{"compound": "H3O⁺-assisted cleavage of the Ge–Si bond by HF in water for the Ge(OH)3-SiH3 cluster model of SiGe", "system": "microsolvated by 3 additional H2O, c(preassociated etchant) = 1 mol/L, competing associative path, not the lowest path found", "method": "r2SCAN-D4/SMD//B3LYP-D4", "remark": "this method missed its lab check; ωB97M-V's barriers for Ge and SiGe are far above those from measured etch rates", "Gibbs free energy barrier at 25 °C (largest rise from the reactants or any preceding minimum) [kJ/mol]": 190.7}
{"compound": "gaseous GeH2(CF3)", "system": "name: dihydrido(trifluoromethyl)germanium", "method": "binary-encounter-Bethe (BEB) theory on G0W0 levels//ωB97X-D3(BJ)", "remark": "not checked against measurements", "total cross section for ionization by electron impact at 10 eV [Å²]": 0.0531, "total cross section for ionization by electron impact at 12 eV [Å²]": 0.262, "total cross section for ionization by electron impact at 15 eV [Å²]": 0.862, "total cross section for ionization by electron impact at 20 eV [Å²]": 2.38, "total cross section for ionization by electron impact at 30 eV [Å²]": 5.25, "total cross section for ionization by electron impact at 50 eV [Å²]": 7.90}
{"compound": "amorphous GaZnO_x (Ga/Zn = 1/2)", "system": "O vacancy holding one H (charge 0; with one electron trapped on metals)", "method": "HSE06 on r2SCAN geometries", "remark": "not checked against measurements; a learned potential made the glass; such forms are almost never the stable ones; some sites may ionize in a larger cell; some sites aren't minima in HSE06", "mean overall electron spin resonance rms line width due to In, Ga and H hyperfine structure across 24 sites [mT]": 63.8, "minimum standard deviation of the full EPR spectrum due to In, Ga and H hyperfine coupling among 24 sites [mT]": 1.4, "highest root-mean-square width of the overall ESR hyperfine envelope from In, Ga and H nuclei among 24 sites [mT]": 133.9, "1σ spread over 24 sites in the rms width of the full EPR spectrum due to In, Ga and H hyperfine splittings [mT]": 47.5}
{"compound": "the aqueous cleavage of the Si-N bond of SiF3-N(CH3)2 (a cluster model of SiCN) by water (helped by H3PO4)", "system": "3 further explicit waters, etchant at 1 mol/L, associative path", "method": "PBE0-D3(BJ)/SMD//B3LYP-D4", "remark": "this method missed its lab check; rough, as its top isn't a saddle; ωB97M-V's Si-N barriers are far below those from measured etch rates", "Gibbs free energy barrier at 25 °C (largest rise from the reactants or any preceding minimum) [kJ/mol]": 58.8, "log10(k_Eyring/s⁻¹) per bond at 25 °C with 1 mol/L etchant": 2.5}
{"compound": "CH2CH2OH adsorbed on Mo(110) precovered with 2.9 (CH3)3CN per nm²", "system": "1.75 nm² cell", "method": "optB88-vdW//rev-vdW-DF2", "remark": "the same calculation in rev-vdW-DF2 missed its lab check on clean surfaces; the clean surface was searched harder than the layer; the clean surface's cell may differ in width", "change in E_ads with respect to the pristine surface (positive = less strongly bound) [eV]": 0.58}
{"compound": "interstitial fluorine just below the copper (111) surface", "system": "F coverage 5.9 atoms/nm² (3 per cell), most weakly bound atom at its most stable site 2.15–4.3 Å below the surface, the rest staying adsorbed", "method": "rev-vdW-DF2", "remark": "a host atom moved far off its site; metastable, as a structure with a displaced host atom lies lower", "height of the fluorine atom over the uppermost atoms of the pristine surface [Å]": -2.29, "distance between F and the closest Cu atom [Å]": 2.00, "minimum separation between this F and the remaining F adatoms [Å]": 4.05, "q_Bader(F) [e]": -0.74}
{"compound": "amorphous indium gallium zinc oxide with an atomic ratio of In:Ga:Zn = 1:3:6", "system": "O atom (bonded to 2 Ga and 1 Zn at 1.82 to 2.10 Å), non-defective cell, melt-quench realization 5", "method": "LAK on r2SCAN geometries", "remark": "such values missed their lab check; a learned potential made the glass", "electric quadrupole coupling constant C_Q of the O-17 nucleus [MHz]": 5.79}
{"compound": "amorphous SiO2 with 4.1 F per nm²", "system": "C atom (bonded to H, 2 C and Hf; one of 5 alike) of intact adsorbed HfCp(NMe2)3, coverage 0.69 per nm²", "method": "r2SCAN+rVV10", "remark": "one small patch, and a learned potential made the glass; the surface is metastable, as it has a lower form", "C-H bond distance [Å]": 1.08, "C-C bond distance [Å]": 1.42, "C-Hf bond distance [Å]": 2.50, "height relative to the topmost heavy atom of the surface before adsorption [Å]": 1.3}
{"compound": "ferroelectric o-phase (Pca21) HfO2 (001) layer between two grounded W (110) contacts", "system": "10 cation layers thick, bcc W electrodes strained to the film, abrupt single-domain model, P relative to cubic fluorite, layers numbered from the interface P points away from", "method": "r2SCAN+rVV10", "remark": "not checked against measurements", "average Bader charge of the cations in cation plane 1 [e]": 2.44, "average Bader charge of the cations in cation plane 2 [e]": 2.65, "average Bader charge of the cations in cation plane 3 [e]": 2.65, "average Bader charge of the cations in cation plane 4 [e]": 2.65, "average Bader charge of the cations in cation plane 5 [e]": 2.65, "average Bader charge of the cations in cation plane 6 [e]": 2.66}
{"compound": "V_O near the GeO2/Ge(001) interface", "system": "0.6 Å into the amorphous GeO2 from interface 1, total charge 0, reaction: among the atoms of Ge-Ge + HCl, a step that breaks Ge-Ge and O-H and forms Ge-Cl, Ge-O, Ge-H and Ge-O", "method": "r2SCAN+rVV10", "remark": "one path at one site in one model; a more direct path may be much lower; may include a change elsewhere in the stack; not checked against measurements", "transition-state energy relative to the isolated neutral site and gas-phase HCl [eV]": 0.84}
{"compound": "(10-10) surface of GaN, capped with one F per top-layer Ga and one H per top-layer N, after removal of 2.0 N per nm² with 3 F put in place of each", "system": "reaction N(surface) + 3 HF(g) → 3 F(surface) + NH3(g), 0.99 nm² supercell", "method": "r2SCAN+rVV10", "remark": "not checked against measurements; a rebuilt layer, which a real surface needn't reach", "average reaction energy from zero to this coverage [eV]": -1.59, "average ΔE of reaction over the coverage range from 1.0 per nm² to the present coverage [eV]": -2.17}
{"compound": "SiN:H (Si-rich, amorphous, H content 13 at.%, model Si52N56H16)", "system": "reaction Si-H + H2 → Si-H + H2 of one molecule with one Si-H bond, representative 1.46 Å bond, attacked Si with 1 H, 2 N and 1 Si neighbours, leaving H with 1 Si neighbours", "method": "r2SCAN+rVV10", "remark": "the glass is a bond-switching model", "zero-point energy correction to the pre-reaction complex energy (relative to the free gas and the empty glass) [eV]": 0.10}